Simulation summary

DFT-LDA gives lithium nitrate (space group R-3c, no. 167) an average electron effective mass of 4.04 mₑ.
DFT (r2SCAN) predicts that Li<sub>3</sub>SrAlTe<sub>4</sub> (space group P-43m, no. 215) (+2% biaxial strain in the (001) plane) has an average electron effective mass of 0.33 mₑ.
DFT (PBE) predicts that ordered In<sub>0.75</sub>Ga<sub>0.25</sub>P (space group Amm2, no. 38) (at 6 GPa) has an average electron effective mass of 0.09 mₑ.
DFT (PBEsol) predicts that ordered Ge<sub>0.25</sub>Si<sub>0.75</sub>O<sub>2</sub> (space group C2/m, no. 12) (at 4 GPa) has an average electron effective mass of 0.46 mₑ.
revPBE predicts that LaY<sub>2</sub>ScO<sub>6</sub> (space group P3m1, no. 156) has an average electron effective mass of 1.36 mₑ.
DFT (PBEsol) gives BaAl<sub>2</sub>ZrO<sub>6</sub> (space group P2<sub>1</sub>/m, no. 11) an average electron effective mass of 0.66 mₑ.
DFT (PBEsol) predicts that silica (space group C2/c, no. 15) (-2.25% biaxial strain in the (001) plane) has an average electron effective mass of 0.77 mₑ. Experimentally, SiO2 (amorphous) has an electron mass of 0.5 m_e (film, tunnelling effective mass, thermally grown thin oxide, Fowler-Nordheim tunnelling).
DFT-LDA predicts that lanthanum yttrium oxide (space group Cm, no. 8) has an average electron effective mass of 1.08 mₑ.
vdW-DF-cx gives TiWO5 (space group I4mm) (on the lattice of SnWO5) (remark: doubtful) an average electron effective mass of 0.40 mₑ.
optB88-vdW predicts that K3Sb2Cl9 (space group P321) (-3% biaxial strain in the (0001) plane) has an average electron effective mass of 0.97 mₑ.
revPBE+D3(BJ) gives SnSi<sub>2</sub>O<sub>6</sub> (space group C2, no. 5) (+2.4% biaxial strain in the (100) plane, other dimensions held) an average electron effective mass of 0.61 mₑ.
PBE+D3(BJ) gives Sn4Se3S5 (space group Cm) (+2.25% biaxial strain in the (001) plane) an average electron effective mass of 0.36 mₑ.